According to PET-OMat-S (machine-learned potential), TaWCo4 (No. 65) has a formation energy of 0.00 eV/atom. At the WC level, dipotassium disulfide (KS) (No. 71) shows a calculated smallest direct gap of 1.778 eV. According to DFT (PBEsol), Cr8NiPd (Cmmm) (remark: doubtful: the cell and its end members may not have kept one structure) has an energy of mixing from Cr4Ni and Cr4Pd in the Fmmm structure of -11.31 meV/atom. According to HSE06 hybrid DFT, CaGeN (P4/nmm) (+3% uniaxial strain along [001]) has a volume of 16.1 Å³/atom. According to DFT (PBEsol), Cs2SrSn2Se2S2 (C2/m) has a bulk modulus of 22 GPa. At the DFT-LDA level, IrCuAl2 (No. 123) shows a lowest optical phonon at the zone centre (negative if imaginary) of 121.8 cm⁻¹. According to BEEF-vdW, Ca2FeO3 (Immm) (remark: not the ground state) has a largest spin moment on one atom of 3.526 μB. According to HSE06 hybrid DFT, Ba3AlO (Pm-3m) has a density of states within about 0.2 eV of the Fermi level of 0.816 states/eV per atom. At the DFT (PBEsol) level, ordered Mg0.6Zn0.2Cd0.2 (No. 44) (remark: without LO-TO splitting) shows a highest zone-center phonon of 278 cm-1. According to N12, VRuCoSi3 (R3m) has a formation energy of -0.42 eV/atom. At the r²SCAN+D3(BJ) level, GeSnS2Se2 (No. 8) shows a lowest optical phonon at the zone centre (negative if imaginary) of 79.50 cm⁻¹. According to GFN1-xTB (tight binding), In5NP2As2 (No. 160) (-2.4% biaxial strain in the (0001) plane, other dimensions held) (remark: without LO-TO splitting) has a highest zone-center phonon of 459 cm-1. According to DFT (PBEsol), Hf2ZrMoSi2 (No. 42) has a formation energy of -0.67 eV/atom. At the HSE06 hybrid DFT level, K2PbSe2 (No. 164) shows a volume of 33.4 Å³/atom. According to optPBE-vdW, Rh2PdZn3 (P4/mmm) has a density of states within about 0.2 eV of the Fermi level of 0.435 states/eV per atom. According to MACE-MPA-0 (machine-learned potential), Co5Al4Ge (No. 123) (+1% uniaxial strain along [001]) has a volume of 11.7 Å³/atom. According to r2SCAN meta-GGA, ZnVO3 (No. 63) has a magnetic moment of 0.20 μB/atom. According to SOGGA, Li3TaS4 (P-43m) (remark: doubtful) has an electron effective mass of 1.34 m_e. According to MACE-MPA-0 (machine-learned potential), Fe5Ru (No. 12) has a shear modulus (Hill average) of 83.22 GPa, a Young's modulus (Hill average) of 217.1 GPa, a Poisson's ratio (Hill average) of 0.304, a longitudinal speed of sound in a polycrystal of 5.877 km/s, a transverse speed of sound in a polycrystal of 3.116 km/s and an elastic Debye temperature of 449.4 K. According to r2SCAN meta-GGA, Fr2LuAgBr6 (No. 225) (+0.75% uniaxial strain along [110]) (remark: without LO-TO splitting) has a highest zone-center phonon of 183 cm-1. At the HSE06 hybrid DFT level, ordered Si0.5Ge0.5 (No. 44) (remark: doubtful: it includes the strain energy of another functional's geometry) shows a formation energy of 0.01 eV/atom. According to DFT (PBEsol), ordered Mg0.75Zn0.25Au (No. 123) has a volume of 16.8 Å³/atom. According to rev-vdW-DF2, YCuAu2 (No. 139) has a density of states within about 0.2 eV of the Fermi level of 0.487 states/eV per atom and a mean Fermi velocity of 7.348 10⁵ m/s. According to DFT (PBEsol), Mg2OsRuO8 (No. 3) has a magnetic moment of 0.11 μB/atom. At the DFT-LDA level, PtAu5 (No. 65) shows a density of states within about 0.2 eV of the Fermi level of 0.335 states/eV per atom. According to HSE06 hybrid DFT, cubic tin monotelluride has a calculated band gap of 0.28 eV. In experiments on SnTe (Fm-3m), the band gap is 0.18 eV (NaCl type, at L). At the rev-vdW-DF2 level, Hf2ZrTi3N6 (No. 12) shows a density of states within about 0.4 eV of the Fermi level of 0.399 states/eV per atom. At the HSE06 hybrid DFT level, ordered CdS0.5Te0.5 (No. 31) (at 2 GPa) shows a longest distance from Cd to its first shell of neighbours of 2.800 Å and a change in volume of -3.794 %. According to HSE06 hybrid DFT, MgCd2Hg2O5 (No. 1) (remark: doubtful: the cell and its end members may not have kept one structure) has an energy of mixing from MgCd4O5 and MgHg4O5 in the I-4 structure of -5.051 meV/atom. According to PET-OMat-S+D3(BJ) (machine-learned potential), Ga2Al2BAs5 (No. 160) (remark: without LO-TO splitting) has a highest zone-center phonon of 637 cm-1. At the rev-vdW-DF2 level, Mg6Al2N (No. 225) shows a formation energy of -0.21 eV/atom. At the GW (G₀W₀@r²SCAN) level, c-indium sesquioxide shows a calculated band gap of 1.99 eV. In the lab, it shows an optical gap of 3.71 eV (bixbyite).